Simulation summary

H3PO4-mediated aqueous cleavage of the Si-O bond of Si(OH)2-O in a Si(OH)2O(SiH2O)4 ring cluster for SiO2, with H3O⁺ (extra explicit H2O: 3, etchant: 1 mol/L, preassociated, mechanism: associative) was studied in ωB97M-V/SMD//B3LYP-D4 (remark: this method missed its lab check), where its activation free energy at 25 °C (largest rise from the reactants or any earlier minimum) equals 64.9 kJ mol⁻¹ and its log10 of the pseudo-first-order Eyring rate constant per bond in s⁻¹ at 25 °C and 1 mol/L preassociated etchant equals 1.4.

Within HSE06 on r2SCAN geometries, substitutional In on the Si site at the C core of the Lomer edge dislocation in cubic silicon carbide in F-43m, #216 (Burgers vector 1/2⟨110⟩, line along ⟨110⟩, glide plane (001), core structure: 5/7 ring, one defect per 12.3 Å of line) (remark: the same calculation in r2SCAN missed its lab check in Si; the crystal between the cell's cores is strongly sheared) is found to have a dislocation binding energy for a Fermi level 0.34 eV above the valence band maximum, positive if attractive of 2.46 eV and a dislocation binding energy for a Fermi level 2.18 eV above the valence band maximum, positive if attractive of 2.59 eV.

Ta on Hf's site next to a vacancy of O in HfZrO4 in Pc (polar orthorhombic phase, Hf and Zr in alternate (001) planes, charge 0, spin 1/2, on the O site with 2 Hf and 2 Zr at a mean 2.19 Å, about C1 symmetry, nucleus: Ta with 6 O at 2.03 to 2.18 Å, part of the defect and with the most spin) was studied in r2SCAN on HSE06 geometries (remark: transition-metal guests' couplings missed their lab check; the orbital term is left out, and may be large; the isotropic part lacks core polarization; in a test radical the isotropic part was over 25% off the all-electron value), where its dipolar hyperfine coupling constant of ¹⁸¹Ta (T in A∥ = a_iso + 2T) equals -45.4 MHz.

A Zr_Hf-C_O pair in polar orthorhombic hafnium oxide in Pca2_1, #29 (charge +1, spin 1/2, on the O site with 4 Hf at a mean 2.18 Å, about C1 symmetry, nucleus: Hf with 7 O at 2.03 to 2.25 Å, 4.51 Å from the atom with the most spin) was studied in PBEsol on HSE06 geometries (remark: the electron may be partly the host's own; the isotropic part lacks core polarization), where its isotropic component of the ¹⁷⁷Hf hyperfine tensor equals 13.1 MHz and its axial part (A∥ − A_iso)/2 of the ¹⁷⁷Hf hyperfine tensor equals 1.22 MHz.

Al_Zn-doped MgZnO2 (Pmc21) at 12.5% site fraction, 2.6×10²¹ Al/cm³ (non-SOC calculation, ordered alloy host at its undoped r2SCAN lattice constants, periodic neutral impurity array) was studied in TASK on r2SCAN geometries (remark: not checked against measurements), where its root-mean-square matrix element for electron scattering by dopants, multiplied by the cell volume, at wavevector transfer 0.96 Å⁻¹ and 1.88 eV from the band edge equals 30 eV Å³.

Within a mean-field microkinetic model on r2SCAN+rVV10//rev-vdW-DF2 (worse than guessing on published processes), thermal ALD of Mo on Mo(110) using MoOCl3 and NH3 (doses: 10 Pa for 2 s then 100 Pa for 10 s, with 5 s purges) (remark: this model missed its lab check; saturation is unsure, as dense layers rebuild the surface; no growth of Mo, with solid MoO2 favoured; that may be false, as this functional puts deposition too far uphill) is found to have a net Mo loading per cycle at T = 400 °C of 0.00 atoms/nm².

Within HSE06 on r2SCAN geometries, an O atom (bonded to 2 Ga and 2 Zn; 3.87 Å from the defect) at interstitial H (charge +1; as a hydroxyl; nearest metals Ga at 2.3 Å, Ga at 2.6 Å, Ga at 2.7 Å, Ga at 3.1 Å and Ga at 3.3 Å) in amorphous gallium zinc oxide with an atomic Ga:Zn ratio of 2:1 (remark: such values missed their lab check; a learned potential made the glass; includes a lasting rearrangement of the glass) is found to have a ¹⁷O quadrupole coupling constant (C_Q) of 3.56 MHz.

A C atom (in C8H12Pt; bonded to 2 H and C, and to Si of the surface) of reacted Pt(MeCp)Me3 (split into C9H15Pt (on N and Si) and H (on N)) on clean (0001) surface of β-Si3N4 (at a coverage of 0.67/nm²) was studied in r2SCAN on r2SCAN+rVV10 geometries (remark: the surface is metastable, as it has a lower form; other products may be lower), where its initial-state Bader charge of C (no core hole) equals -0.62 e, its Bader atomic charge q(C) in the core-hole final state, hole charge counted equals -1.39 e and its extra electrons in the adsorbate's Bader volumes with the core hole relative to the ground state (overestimate of charge transfer) equals 0.26.

Within r2SCAN on rescaled PBEsol geometries, a free-standing 0.79 nm thick (0001) film of Co in P63/mmc (4 atomic layers, with 9.6 Cl atoms/nm² adsorbed in an ordered layer on the top face) (remark: not checked against measurements; the adsorbed atoms are so close that they probably repel and overlap) is found to have an adsorption energy per Cl atom relative to ½ Cl2 (negative = bound, no ZPE) of -1.10 eV.

Within r²SCAN, an O atom (bonded to 2 In and 1 Ga; 2.80 Å from the defect) at interstitial H (charge -1; as H on metal; nearest metals Zn at 1.6 Å, In at 1.9 Å, Zn at 2.5 Å, Ga at 3.5 Å and Ga at 3.5 Å) in amorphous InGaZnO4 (remark: not checked against measurements; a learned potential made the glass; usually not the lowest form at this charge; without the cell's charged background, about 0.2 eV higher per unit of positive charge; with the core hole its sign may differ) is found to have an initial-state O 1s binding energy relative to the average for oxygen in the defect-free film of -0.35 eV and an initial-state O 1s core-level binding energy shift relative to the same atom in the defect-free structure of 0.05 eV.

An O atom (bonded to 2 In and 2 Zn; 2.75 Å from the defect) at an O vacancy with one H 3.4 Å away (charge -1; as H on metal; the missing O was bonded to 3 In and 1 Zn; the metals nearest to the vacant site are In at 1.7 Å, Zn at 2.0 Å, Zn at 2.2 Å, Zn at 2.7 Å and Zn at 3.0 Å) in amorphous indium zinc oxide with an atomic In:Zn ratio of 1:3 was studied in r²SCAN (remark: not checked against measurements; a learned potential made the glass; it may ionize in a larger cell; metals trap two of the electrons, and in HSE06 such forms are almost never as stable as charge +1; without the cell's charged background, about 0.2 eV higher per unit of positive charge; with the core hole its sign may differ), where its initial-state O 1s binding energy relative to the average for oxygen in the defect-free film equals 0.28 eV and its initial-state O 1s core-level binding energy shift relative to the same atom in the defect-free structure equals 0.28 eV.

Within RPBE//rev-vdW-DF2, the reaction Ru(cymene)(tmm)* + O* → Ru(CH2C(CH)CH2)(cymene)* + OH* on Ru(0001) precovered with 7.5 O per nm² (1.59 nm² cell, cymene: p-cymene, tmm: trimethylenemethane) is found to have an energy barrier measured from the isolated adsorbed reactants of 1.10 eV.